compound & functional & remark & result \\
\hline
lone Cr atom on a free-standing 1H-MoS2 sheet, one layer thick, with Re substituting for one Mo & RPBE on r²SCAN+rVV10 geometries & the same calculation in r2SCAN+rVV10 missed its lab check; the top is a crossing of two electronic states & ETS − E_free atom for penetration through the sheet 0.63 eV; saddle-point energy for permeation through the sheet, relative to an adatom on the pristine sheet 1.46 eV \\
one Ta atom on free-standing pristine monolayer InSe & rev-vdW-DF2 on r²SCAN+rVV10 geometries & the same calculation in r2SCAN+rVV10 missed its lab check; the atom pulls one of the sheet's from its place & ETS − E_free atom for penetration through the sheet -3.75 eV \\